We ran rSCAN on a substitutional La impurity at the Sr site in AgMgSr2 in Fm-3m (1 in 16) and found that its mean density of states in a window of roughly ±0.4 eV centred on EF is 0.794 states/eV per atom.
When ZnPt2Sc in I4/mmm is calculated with OFR2, the mean density of states in a window of roughly ±0.4 eV centred on EF is 0.316 states/eV per atom.
When a neutral native Ta interstitial in TaSc2Ba3O9 in P-3m1 (30-atom cell) is calculated with PBEsol, the mean density of states in a window of roughly ±0.4 eV centred on EF is 0.135 states/eV per atom.
We ran BLYP on Cd substituting for Cu in Hf3Co2Cu in P4/mmm (1 in 4) and found that its mean density of states in a window of roughly ±0.4 eV centred on EF is 0.959 states/eV per atom, its spin polarization around the Fermi energy is -0.78 %, its net μ_spin per cell is 3.503 μB and its maximum local spin moment is 0.776 μB.
When C substituting for N in HfZrN2 in P-6m2 (25% C) is calculated with LAK, the mean density of states in a window of roughly ±0.4 eV centred on EF is 0.237 states/eV per atom.
We ran optB86b-vdW on As substituting for Se (site 1 of 3) in Ag3BiSe4 in Pmn21 (1 in 16) and found that its mean density of states in a window of roughly ±0.4 eV centred on EF is 0.592 states/eV per atom.
When a neutral vacancy on the Pt sublattice in BiPtBa in P-6m2 (24-atom cell) is calculated with r2SCAN (remark: doubtful), the mean density of states in a window of roughly ±0.4 eV centred on EF is 0.647 states/eV per atom.
When PtZrGe in Pnma is calculated with r2SCAN, the mean density of states in a window of roughly ±0.4 eV centred on EF is 0.239 states/eV per atom.
When a substitutional Sn impurity at the Al site (site 1 of 3) in Al8CoHf2 in Cmmm (1 in 24) is calculated with r2SCAN, the mean density of states in a window of roughly ±0.4 eV centred on EF is 0.351 states/eV per atom.
We ran HSE06 on a substitutional Ag impurity at the Zn site (next to 4 Mn and 8 Zn) in Zn6AuMn in P4/mmm (16.7% Ag) and found that its mean density of states in a window of roughly ±0.4 eV centred on EF is 0.242 states/eV per atom, its spin polarization around the Fermi energy is -17.40 %, its net μ_spin per cell is 4.29 μB and its maximum local spin moment is 4.420 μB.
We ran MS-B86bl on IrY4Mg3 in P4/mmm and found that its mean density of states in a window of roughly ±0.4 eV centred on EF is 0.790 states/eV per atom.
When a neutral native Ge interstitial in MoAcGeO6 in P312 (27-atom cell) is calculated with PBEsol (remark: doubtful), the mean density of states in a window of roughly ±0.4 eV centred on EF is 0.241 states/eV per atom, the spin polarization around the Fermi energy is 41.64 %, the net μ_spin per cell is 2.608 μB and the maximum local spin moment is 1.347 μB.